Calculated properties

[r²SCAN + T-matrix and Boltzmann transport] α-Al2O3 [R-3c, #167], substitutional Gd impurity at the Al site, charge state 0, 1×10²⁰ defects per cm³ (remark: this method missed its lab check; may not be converged in the phonon mesh): 300 K lattice thermal conductivity k_⊥c = 24.9 W/(m K), κ_L ∥ c at 300 K = 25.9 W/(m K)
[HSE06 (partly with r²SCAN force constants) + T-matrix and Boltzmann transport] zinc-blende GaAs, substitutional W impurity at the Ga site, q = +1, 2S = 2, no scattering by free electrons or holes (remark: the same calculation in r2SCAN missed its lab check on dopants that give free carriers; the defect's scattering is probably a little low; leaves out scattering by the defect's spin or reorientation): phononic thermal conductivity at 300 K with 1 × 10¹⁷ defects per cubic centimeter = 46.1 W/(m K), κ_lat(300 K) at a defect concentration of 1×10¹⁸ cm⁻³ = 45.6 W/(m K), κ_ph (T = 300 K, n_def = 1 × 10¹⁹ cm⁻³) = 41.6 W/(m K), lattice heat conductivity for 1 × 10²⁰ defects per cubic centimetre at 300 K = 26.6 W/(m K), k_L (300 K, defect conc. 1e21 cm⁻³) = 10.5 W/(m K)
[r²SCAN + T-matrix and Boltzmann transport] B3 AlSb, substitutional Sn impurity at the Al site, charge state +1, free-carrier scattering neglected (remark: this method missed its lab check on dopants that give free carriers; the defect's scattering is probably a little low): phononic thermal conductivity at 300 K with 1 × 10¹⁷ defects per cubic centimeter = 62.7 W/(m K), κ_lat(300 K) at a defect concentration of 1×10¹⁸ cm⁻³ = 61.7 W/(m K), κ_ph (T = 300 K, n_def = 1 × 10¹⁹ cm⁻³) = 54.2 W/(m K), lattice heat conductivity for 1 × 10²⁰ defects per cubic centimetre at 300 K = 31.1 W/(m K), k_L (300 K, defect conc. 1e21 cm⁻³) = 11.7 W/(m K)
[HSE06 (partly with r²SCAN force constants) + T-matrix and Boltzmann transport] 4H-SiC, substitutional Gd impurity at the Si site, 4H, Si(k) site, q = -1, free-carrier scattering neglected, directionally averaged (remark: the same calculation in r2SCAN missed its lab check on dopants that give free carriers; the defect's scattering is probably a little low; from a small supercell, whose images affect the defect strongly): phononic thermal conductivity at 300 K with 1 × 10¹⁷ defects per cubic centimeter = 467 W/(m K), κ_lat(300 K) at a defect concentration of 1×10¹⁸ cm⁻³ = 437 W/(m K), κ_ph (T = 300 K, n_def = 1 × 10¹⁹ cm⁻³) = 319 W/(m K), lattice heat conductivity for 1 × 10²⁰ defects per cubic centimetre at 300 K = 136 W/(m K)
[HSE06 (partly with r²SCAN force constants) + T-matrix and Boltzmann transport] diamond (C), interstitial N atom, neutral charge state, 1 unpaired electron, defect concentration 1 × 10²⁰ cm⁻³ (remark: the same calculation in r2SCAN missed its lab check; leaves out scattering by the defect's spin or reorientation; from a small supercell, whose images affect the defect strongly): phonon thermal conductivity at 300 K with mean free paths limited to 20 nm by boundary scattering = 65.3 W/(m K), phonon thermal conductivity at 300 K with mean free paths limited to 100 nm by boundary scattering = 185 W/(m K), phonon thermal conductivity at 300 K with mean free paths limited to 1000 nm by boundary scattering = 418 W/(m K)
[PBEsol (partly with r²SCAN force constants) + T-matrix and Boltzmann transport] m-HfO2, substitutional Li impurity at the Hf site, q = -3, defect density 1×10²⁰ cm⁻³, without phonon-carrier scattering, orientational average (remark: the same calculation in r2SCAN missed its lab check on dopants that give free carriers; the host's anharmonic force constants fit less well than usual; rough, as an atom is too loosely held to be harmonic): phonon thermal conductivity at 300 K with the defect's mass mismatch but unchanged force constants = 12.2 W/(m K)
[HSE06 (partly with r²SCAN force constants) + T-matrix and Boltzmann transport] BN [F-43m, #216], substitutional F impurity at the N site, charge state 0, 1×10²⁰ defects per cm³ (remark: the same calculation in r2SCAN missed its lab check; from a small supercell, whose images affect the defect strongly; rough, as a distortion around the defect is nearly unstable): phonon thermal conductivity at 300 K with the defect's mass mismatch but unchanged force constants = 849 W/(m K), lattice thermal conductivity at 300 K with defect scattering from force-constant changes only = 335 W/(m K)
[PBEsol (partly with r²SCAN force constants) + T-matrix and Boltzmann transport] wurtzite BeO, substitutional Hf impurity at the Be site, q = +2, defect density 1×10²⁰ cm⁻³, without phonon-carrier scattering, orientational average (remark: the same calculation in r2SCAN missed its lab check on dopants that give free carriers; the defect's scattering is probably a little low; rough, as a distortion around the defect is nearly unstable): phonon thermal conductivity at 300 K with mean free paths limited to 20 nm by boundary scattering = 41.7 W/(m K), phonon thermal conductivity at 300 K with mean free paths limited to 100 nm by boundary scattering = 82.6 W/(m K), phonon thermal conductivity at 300 K with mean free paths limited to 1000 nm by boundary scattering = 112 W/(m K)
[PBEsol (partly with r²SCAN force constants) + T-matrix and Boltzmann transport] β-Ga2O3 [C2/m, #12], substitutional Be impurity at the Ga site, tetrahedrally coordinated Ga site, charge state -1, free-carrier scattering neglected, defect concentration 1 × 10²⁰ cm⁻³, directionally averaged (remark: the same calculation in r2SCAN missed its lab check on dopants that give free carriers; the defect's scattering is probably a little low; the change in the bonds probably reaches beyond the atoms calculated): phonon thermal conductivity at 300 K with mean free paths limited to 20 nm by boundary scattering = 5.34 W/(m K), phonon thermal conductivity at 300 K with mean free paths limited to 100 nm by boundary scattering = 8.62 W/(m K), phonon thermal conductivity at 300 K with mean free paths limited to 1000 nm by boundary scattering = 13.0 W/(m K)
[PBEsol (partly with r²SCAN force constants) + T-matrix and Boltzmann transport] wurtzite AlN [P6_3mc, #186], substitutional C impurity at the Al site, defect charge -1, C in a relaxed off-site position, scattering by free carriers excluded, 1e20 defects per cm³ (remark: the same calculation in r2SCAN missed its lab check on dopants that give free carriers; the defect's scattering is probably a little low): 300 K lattice thermal conductivity k_⊥c = 165 W/(m K), κ_L ∥ c at 300 K = 156 W/(m K)
[PBEsol (partly with r²SCAN force constants) + T-matrix and Boltzmann transport] beta-Si3N4 [P63/m], C on Si's site, charge -2, C relaxed off the site, no free-carrier scattering, 1e20 defects/cm³, averaged over directions (remark: the same calculation in r2SCAN missed its lab check on dopants that give free carriers; the defect's scattering is probably a little low; this method makes the pure crystal's conductivity far too high): lattice thermal conductivity at 300 K with defect scattering from force-constant changes only = 89.4 W/(m K)
[PBEsol (partly with r²SCAN force constants) + T-matrix and Boltzmann transport] wurtzite GaN [P6_3mc, #186], substitutional Se impurity at the N site, q = +1, defect density 1×10²⁰ cm⁻³, without phonon-carrier scattering, orientational average (remark: the same calculation in r2SCAN missed its lab check on dopants that give free carriers; the defect's scattering is probably a little low): lattice thermal conductivity at 300 K with defect scattering from force-constant changes only = 144 W/(m K)
[HSE06 (partly with r²SCAN force constants) + T-matrix and Boltzmann transport] cubic BAs [F-43m], interstitial O, neutral, 1e20 defects/cm³ (remark: the same calculation in r2SCAN missed its lab check; from a small supercell, whose images affect the defect strongly; rough, as an atom is too loosely held to be harmonic): phonon thermal conductivity at 300 K with mean free paths limited to 20 nm by boundary scattering = 20.6 W/(m K), phonon thermal conductivity at 300 K with mean free paths limited to 100 nm by boundary scattering = 60.9 W/(m K), phonon thermal conductivity at 300 K with mean free paths limited to 1000 nm by boundary scattering = 138 W/(m K)
[PBEsol (partly with r²SCAN force constants) + T-matrix and Boltzmann transport] zinc-blende AlP [F-43m], Co on Al's site, charge -1, 3 unpaired electrons, no free-carrier scattering, 1e20 defects/cm³ (remark: the same calculation in r2SCAN missed its lab check on dopants that give free carriers; the defect's scattering is probably a little low; leaves out scattering by the defect's spin or reorientation): phonon thermal conductivity at 300 K with mean free paths limited to 20 nm by boundary scattering = 10.3 W/(m K), phonon thermal conductivity at 300 K with mean free paths limited to 100 nm by boundary scattering = 21.9 W/(m K), phonon thermal conductivity at 300 K with mean free paths limited to 1000 nm by boundary scattering = 40.3 W/(m K)
[r²SCAN + T-matrix and Boltzmann transport] zinc-blende InP [F-43m], O on P's site, charge +1, no free-carrier scattering, 1e20 defects/cm³ (remark: this method missed its lab check on dopants that give free carriers; the defect's scattering is probably a little low; the change in the bonds probably reaches beyond the atoms calculated): lattice thermal conductivity at 300 K with defect scattering from force-constant changes only = 42.0 W/(m K)
[r²SCAN + T-matrix and Boltzmann transport] Si-I, substitutional Ta, defect charge +1, Ta in a relaxed off-site position, scattering by free carriers excluded, 1e20 defects per cm³ (remark: this method missed its lab check on dopants that give free carriers): phonon thermal conductivity at 300 K with the defect's mass mismatch but unchanged force constants = 61.1 W/(m K), lattice thermal conductivity at 300 K with defect scattering from force-constant changes only = 77.5 W/(m K)
[r²SCAN + T-matrix and Boltzmann transport] B3 AlAs, substitutional Mo impurity at the Al site, q = +1, 2S = 2, no scattering by free electrons or holes (remark: this method missed its lab check on dopants that give free carriers; the defect's scattering is probably a little low; leaves out scattering by the defect's spin or reorientation): phononic thermal conductivity at 300 K with 1 × 10¹⁷ defects per cubic centimeter = 100 W/(m K), κ_lat(300 K) at a defect concentration of 1×10¹⁸ cm⁻³ = 97.7 W/(m K), κ_ph (T = 300 K, n_def = 1 × 10¹⁹ cm⁻³) = 80.4 W/(m K), lattice heat conductivity for 1 × 10²⁰ defects per cubic centimetre at 300 K = 40.9 W/(m K), k_L (300 K, defect conc. 1e21 cm⁻³) = 15.2 W/(m K)
[r²SCAN + T-matrix and Boltzmann transport] zinc-blende Ge0.5Si0.5, substitutional Bi impurity at the Si site, ordered approximant, net defect charge +1 e, 1×10²⁶ defects/m³, e-ph scattering omitted (remark: this method missed its lab check on dopants that give free carriers; the real, disordered material conducts heat much less well): phonon thermal conductivity at 300 K with the defect's mass mismatch but unchanged force constants = 39.7 W/(m K), lattice thermal conductivity at 300 K with defect scattering from force-constant changes only = 85.2 W/(m K)
[PBEsol (partly with r²SCAN force constants) + T-matrix and Boltzmann transport] monoclinic ZrO2 [P21/c], Zn on Zr's site, charge -2, no free-carrier scattering, averaged over directions (remark: the same calculation in r2SCAN missed its lab check on dopants that give free carriers; the defect's scattering is probably a little low; the host's anharmonic force constants fit less well than usual): phononic thermal conductivity at 300 K with 1 × 10¹⁷ defects per cubic centimeter = 10.7 W/(m K), κ_lat(300 K) at a defect concentration of 1×10¹⁸ cm⁻³ = 10.7 W/(m K), κ_ph (T = 300 K, n_def = 1 × 10¹⁹ cm⁻³) = 10.4 W/(m K), lattice heat conductivity for 1 × 10²⁰ defects per cubic centimetre at 300 K = 8.41 W/(m K), k_L (300 K, defect conc. 1e21 cm⁻³) = 4.51 W/(m K)
[r²SCAN + T-matrix and Boltzmann transport] diamond-cubic Ge [Fd-3m], Ta on Ge's site, charge -1, 2 unpaired electrons, no free-carrier scattering (remark: this method missed its lab check on dopants that give free carriers; leaves out scattering by the defect's spin or reorientation): phononic thermal conductivity at 300 K with 1 × 10¹⁷ defects per cubic centimeter = 60.3 W/(m K), κ_lat(300 K) at a defect concentration of 1×10¹⁸ cm⁻³ = 59.2 W/(m K), κ_ph (T = 300 K, n_def = 1 × 10¹⁹ cm⁻³) = 52.4 W/(m K), lattice heat conductivity for 1 × 10²⁰ defects per cubic centimetre at 300 K = 33.9 W/(m K), k_L (300 K, defect conc. 1e21 cm⁻³) = 13.4 W/(m K)
[HSE06 (partly with r²SCAN force constants) + T-matrix and Boltzmann transport] wurtzite ZnO, substitutional As impurity at the O site, q = -1, defect density 1×10²⁰ cm⁻³, without phonon-carrier scattering, orientational average (remark: the same calculation in r2SCAN missed its lab check on dopants that give free carriers): phonon thermal conductivity at 300 K with the defect's mass mismatch but unchanged force constants = 47.3 W/(m K)
[PBEsol (partly with r²SCAN force constants) + T-matrix and Boltzmann transport] c-BP, substitutional F impurity at the P site, q = +1, S = 1/2, F relaxed off-site, no electron-phonon scattering, defect density 1e20 cm⁻³ (remark: the same calculation in r2SCAN missed its lab check on dopants that give free carriers; leaves out scattering by the defect's spin or reorientation; from a small supercell, whose images affect the defect strongly): phonon thermal conductivity at 300 K with mean free paths limited to 20 nm by boundary scattering = 23.1 W/(m K), phonon thermal conductivity at 300 K with mean free paths limited to 100 nm by boundary scattering = 44.5 W/(m K), phonon thermal conductivity at 300 K with mean free paths limited to 1000 nm by boundary scattering = 69.3 W/(m K)
[HSE06 (partly with r²SCAN force constants) + T-matrix and Boltzmann transport] zinc-blende ZnSe [F-43m], Mg on Zn's site, neutral, 1e20 defects/cm³ (remark: the same calculation in r2SCAN missed its lab check): phonon thermal conductivity at 300 K with mean free paths limited to 20 nm by boundary scattering = 4.00 W/(m K), phonon thermal conductivity at 300 K with mean free paths limited to 100 nm by boundary scattering = 7.81 W/(m K), phonon thermal conductivity at 300 K with mean free paths limited to 1000 nm by boundary scattering = 12.7 W/(m K)
[PBEsol (partly with r²SCAN force constants) + T-matrix and Boltzmann transport] ZnInGaO4 [R3m, #160], substitutional Ge impurity at the Ga site, ordered approximant, net defect charge +1 e, 1×10²⁶ defects/m³, e-ph scattering omitted (remark: the same calculation in r2SCAN missed its lab check on dopants that give free carriers; the defect's scattering is probably a little low; the real, disordered material conducts heat much less well): 300 K lattice thermal conductivity k_⊥c = 25.0 W/(m K), κ_L ∥ c at 300 K = 18.3 W/(m K)